First-principles data

Formula & Symmetry & System & Theory & Result \\
\hline
O$_{8}$Si$_{3}$Sn & C2/m, No. 12 & +0.5% (100) biaxial strain & rigid-ion Morse (force field) & energy relative to the unstrained cell 0.713 meV/atom; mean in-plane stress, positive in tension 2.496 GPa \\
FeB-type HfSi & - & [100] axis strained uniaxially by +1% & MACE-MPA-0 (machine-learned potential) & energy relative to the unstrained cell 1.030 meV/atom; uniaxial stress, positive in tension 1.947 GPa \\
AgInSe$_{2}$ & R$\bar{3}$m, No. 166 & [1$\bar{1}$00] axis strained uniaxially by +0.8% & PET-OMat-S (machine-learned potential) & energy relative to the unstrained cell 0.276 meV/atom; uniaxial stress, positive in tension 0.515 GPa \\
OSYb$_{2}$ & P4/mmm, No. 123 & -1% (001) biaxial strain & r2SCAN meta-GGA & energy relative to the unstrained cell 2.644 meV/atom; mean in-plane stress, positive in tension -2.446 GPa \\
AsIn$_{4}$P$_{3}$ & R3m, No. 160 & +2% (0001) biaxial strain & PET-OMAD-S (machine-learned potential) & energy relative to the unstrained cell 8.051 meV/atom; mean in-plane stress, positive in tension 2.417 GPa \\
AuGeLu & P6$_{3}$mc, No. 186 & [0001] axis strained uniaxially by +1% & GGA-PBE & energy relative to the unstrained cell 0.636 meV/atom; uniaxial stress, positive in tension 1.053 GPa \\
rutile SnO2 & P42/mnm & -1.5% uniaxial strain along [100] & r2SCAN meta-GGA & energy relative to the unstrained cell 1.249 meV/atom; uniaxial stress, positive in tension -1.935 GPa \\
Ge$_{2}$O$_{8}$SiSn & P$\bar{1}$, No. 2 & +0.5% (001) biaxial strain & rigid-ion Morse (force field) & energy relative to the unstrained cell 0.723 meV/atom; mean in-plane stress, positive in tension 2.346 GPa \\
N$_{6}$Nb$_{2}$Ta$_{3}$V & Pm, No. 6 & -2% (100) biaxial strain & PET-OMat-S (machine-learned potential) & energy relative to the unstrained cell 18.22 meV/atom; mean in-plane stress, positive in tension -14.25 GPa \\
hexagonal perovskite Cl$_{3}$NiRb & - & -1.5% (0001) biaxial strain & SevenNet-l3i5 (machine-learned potential) & energy relative to the unstrained cell 1.611 meV/atom; mean in-plane stress, positive in tension -0.690 GPa \\
O$_{5}$TaV & C2/m, No. 12 & +2% (001) biaxial strain & GGA-PBE & energy relative to the unstrained cell 6.744 meV/atom; mean in-plane stress, positive in tension 3.497 GPa \\
GeSi$_{2}$Sn & Cm, No. 8 & [100] axis strained uniaxially by -3.6% & GFN1-xTB (tight binding) & energy relative to the unstrained cell -0.547 meV/atom; uniaxial stress, positive in tension -1.861 GPa \\